## cubic Ba2BiFeO6 (Fm-3m)
r²SCAN+U results
theoretical minimum direct band gap: 0.44 eV

## rhombohedral Nb2CN (R-3m)
r2SCAN results
density: 7.94 g/cm³
decomposition energy (negative if stable): 58 meV atom⁻¹
cohesive energy: 7.25 eV per atom
DOS at E_F: 0.29 per eV per atom

## orthorhombic La5Ni2Te2 (Cmcm)
PBE results
ΔH_f: -0.81 eV per atom

## Li2CoO2 (P-3m1)
r2SCAN results
density: 4.11 g/cm³
decomposition energy (negative if stable): 104 meV atom⁻¹
cohesive energy: 4.33 eV per atom